Computed values

tantalum molybdenum niobium carbide Ta9MoNb2C6 (P3m1), middle impurity pair
functional: DFT-r2SCAN
unit-cell parameter a: 6.221 Å
c-axis length: 14.76 Å
closest separation of the Mo atom pair: 4.366 Å

calcium vanadium boride CaVB4 (P6/mmm), Nb-for-vanadium substitution, site fraction 1/4
functional: DFT-r2SCAN
unit-cell parameter a: 3.063 Å
c-axis length: 7.309 Å
average distance from the dopant site to its 12 nearest neighbors: 2.381 Å
relative variation of the volume per atom: 2.352 %

CaCuAs (I41md)
functional: DFT-r2SCAN
unit-cell parameter a: 4.110 Å
c-axis length: 14.30 Å
crystal density: 4.910 g cm⁻³
nearest-neighbor distance averaged over all atoms: 2.629 Å
shortest nearest-neighbor distance: 2.374 Å

RaWF6 (R-3m)
functional: DFT-r2SCAN
unit-cell parameter a: 7.854 Å
c-axis length: 7.045 Å
crystal density: 6.933 g cm⁻³
nearest-neighbor distance averaged over all atoms: 2.066 Å
shortest nearest-neighbor distance: 1.955 Å

In2S3 (R-3c), Br substituting for S, 1 in 18
functional: DFT-r2SCAN
unit-cell parameter a: 6.657 Å
c-axis length: 18.00 Å
average distance from the dopant site to its 4 nearest neighbors: 2.963 Å
relative variation of the volume per atom: 3.090 %

Pt-Ni-Cu-Al compound PtNi2CuAl4 (Pmmm), Mn-for-Ni substitution (site 2 of 2), site fraction 1/8
functional: DFT-PBEsol
unit-cell parameter a: 2.931 Å
b-axis lattice constant: 5.838 Å
c-axis length: 5.925 Å
average distance from the dopant site to its 8 nearest neighbors: 2.474 Å
relative variation of the volume per atom: 0.047 %

Sc-Ag-In compound Sc3AgIn2 (P4/mmm)
functional: DFT-r2SCAN
unit-cell parameter a: 3.402 Å
c-axis length: 11.20 Å

Mg-Cu-In compound Mg4CuIn (C2/c)
functional: DFT-r2SCAN
unit-cell parameter a: 8.003 Å
b-axis lattice constant: 12.46 Å
c-axis length: 5.262 Å

titanium sulfide TiS3 (P21/m), Co-for-Ti substitution, doped with 25% cobalt
functional: r2SCAN+rVV10
unit-cell parameter a: 5.048 Å
b-axis lattice constant: 3.378 Å
c-axis length: 8.846 Å
average distance from the dopant site to its 8 nearest neighbors: 2.524 Å
relative variation of the volume per atom: 0.698 %

stannite-type Cu2GeSe4Zn, Re-for-Cu substitution, site fraction 1/8
functional: DFT-r2SCAN
unit-cell parameter a: 5.634 Å
c-axis length: 11.24 Å
average distance from the dopant site to its 4 nearest neighbors: 2.379 Å
relative variation of the volume per atom: 2.385 %

Al2As5BIn2 (R3m), Hf-for-In substitution (site 2 of 2), site fraction 1/8
functional: DFT-r2SCAN
unit-cell parameter a: 4.017 Å
c-axis length: 50.03 Å
average distance from the dopant site to its 4 nearest neighbors: 2.559 Å
relative variation of the volume per atom: -0.022 %

barium gallium tantalum oxide Ba4GaTaO8 (Cmmm), Rb-for-Ba substitution (site 1 of 2), doped with 12.5% rubidium
functional: DFT-r2SCAN
unit-cell parameter a: 5.732 Å
b-axis lattice constant: 13.37 Å
c-axis length: 5.744 Å
average distance from the dopant site to its 9 nearest neighbors: 2.916 Å
relative variation of the volume per atom: 0.305 %

Ca2Cl11Ge2INa4 (P1), dopants close together
functional: DFT-HSE06
unit-cell parameter a: 10.30 Å
b-axis lattice constant: 10.28 Å
c-axis length: 10.33 Å
closest separation of the I atom pair: 4.031 Å

BaO14P4V2 (P-1), Sn-for-vanadium substitution, site fraction 1/4
functional: DFT-PBEsol
unit-cell parameter a: 6.230 Å
b-axis lattice constant: 6.294 Å
c-axis length: 7.909 Å
average distance from the dopant site to its 6 nearest neighbors: 2.047 Å
relative variation of the volume per atom: 1.644 %

Ag-Sn compound Ag3Sn (I4/mmm), Cd-for-Ag substitution (site 1 of 2), site fraction 1/24
functional: DFT-r2SCAN
unit-cell parameter a: 4.289 Å
c-axis length: 8.275 Å
average distance from the dopant site to its 12 nearest neighbors: 3.022 Å
relative variation of the volume per atom: 0.776 %

strontium cadmium antimonide Sr2CdSb2 (Cmc21)
functional: DFT-HSE06
unit-cell parameter a: 4.770 Å
b-axis lattice constant: 17.95 Å
c-axis length: 7.960 Å
crystal density: 5.178 g cm⁻³
nearest-neighbor distance averaged over all atoms: 3.068 Å
mean interatomic distance between antimony and its 2 nearest neighbouring atoms: 2.945 Å

strontium molybdenum fluoride SrMoF6 (Fm-3m)
functional: DFT-r2SCAN
unit-cell parameter a: 8.735 Å

Cu-Sn compound Cu3Sn (P63/mmc), Au-for-Sn substitution, doped with 16.7% gold
functional: DFT-r2SCAN
unit-cell parameter a: 5.461 Å
c-axis length: 4.293 Å
average distance from the dopant site to its 12 nearest neighbors: 2.699 Å
relative variation of the volume per atom: -1.379 %

Al2As5B2In (Cm), Pb-for-Al substitution (site 2 of 2), site fraction 1/6
functional: DFT-r2SCAN
unit-cell parameter a: 6.678 Å
b-axis lattice constant: 3.853 Å
c-axis length: 16.34 Å
average distance from the dopant site to its 4 nearest neighbors: 2.659 Å
relative variation of the volume per atom: 2.876 %

lanthanum cobalt hydride LaCoH6 (R-3m), Zr-for-La substitution, site fraction 1/4
functional: DFT-PBEsol
unit-cell parameter a: 4.378 Å
c-axis length: 10.86 Å
average distance from the dopant site to its 12 nearest neighbors: 2.272 Å
relative variation of the volume per atom: -6.431 %

Pt-Cu-Al compound Pt3Cu4Al (R3m)
functional: DFT-PBEsol
unit-cell parameter a: 2.711 Å
c-axis length: 50.26 Å

tungsten aluminum oxide WAlO4 (C2/m), In-for-Al substitution, site fraction 1/8
functional: DFT-r2SCAN
unit-cell parameter a: 9.213 Å
b-axis lattice constant: 5.757 Å
c-axis length: 4.605 Å
average distance from the dopant site to its 6 nearest neighbors: 2.114 Å
relative variation of the volume per atom: 2.716 %

barium vanadium oxide Ba5V5O14 (P-3m1), Ca-for-Ba substitution (9-fold site), site fraction 1/5
functional: DFT-r2SCAN
unit-cell parameter a: 5.718 Å
c-axis length: 12.06 Å
average distance from the dopant site to its 9 nearest neighbors: 2.779 Å
relative variation of the volume per atom: -1.654 %

Fr2PtTe2 (Immm)
functional: DFT-r2SCAN
unit-cell parameter a: 4.079 Å
b-axis lattice constant: 8.561 Å
c-axis length: 11.54 Å

Ti-Cr compound Ti5Cr (Cmmm)
functional: DFT-r2SCAN
unit-cell parameter a: 4.523 Å
b-axis lattice constant: 13.93 Å
c-axis length: 3.081 Å
crystal density: 4.984 g cm⁻³
nearest-neighbor distance averaged over all atoms: 2.617 Å
shortest nearest-neighbor distance: 2.453 Å

Zr-Ti-Sn compound ZrTiSn (P-62m)
functional: DFT-r2SCAN
unit-cell parameter a: 7.474 Å
c-axis length: 3.884 Å
crystal density: 6.834 g cm⁻³
nearest-neighbor distance averaged over all atoms: 2.835 Å
shortest nearest-neighbor distance: 2.719 Å

Cu2SnCl6 (R3), Cd substituting for Cu (site 2 of 2), 1 in 8
functional: r2SCAN+D3(BJ)
unit-cell parameter a: 6.376 Å
c-axis length: 17.96 Å
average distance from the dopant site to its 3 nearest neighbors: 2.597 Å
relative variation of the volume per atom: 2.430 %

Ca-Pd-Sn compound CaPd2Sn (Pna21)
functional: DFT-r2SCAN
unit-cell parameter a: 7.546 Å
b-axis lattice constant: 6.233 Å
c-axis length: 7.159 Å
crystal density: 7.331 g cm⁻³
nearest-neighbor distance averaged over all atoms: 2.742 Å
shortest nearest-neighbor distance: 2.650 Å

Nb3SnC (Cmcm)
functional: DFT-r2SCAN
unit-cell parameter a: 3.307 Å
b-axis lattice constant: 11.44 Å
c-axis length: 8.622 Å
crystal density: 8.337 g cm⁻³
nearest-neighbor distance averaged over all atoms: 2.330 Å
mean interatomic distance between tin and its 8 nearest neighbouring atoms: 2.888 Å

Y-Ru-Fe compound Y2RuFe3 (P63/mmc)
functional: DFT-PBEsol
unit-cell parameter a: 5.034 Å
c-axis length: 8.548 Å

B2Fe5Si (I4/mcm), Be-for-Si substitution, site fraction 1/4
functional: DFT-r2SCAN
unit-cell parameter a: 5.529 Å
c-axis length: 10.18 Å
average distance from the dopant site to its 10 nearest neighbors: 2.349 Å
relative variation of the volume per atom: -1.265 %

Sc-Rh-Pd-Ga compound Sc4RhPd2Ga (R-3m), Al-for-Ga substitution, site fraction 1/4
functional: DFT-r2SCAN
unit-cell parameter a: 4.657 Å
c-axis length: 22.83 Å
average distance from the dopant site to its 14 nearest neighbors: 3.038 Å
relative variation of the volume per atom: 0.297 %